Calculated properties

* ZnCo(HPO₃)₂·5H₂O in P-1, no. 2: r2SCAN+U volume per atom 9.9 Å³/atom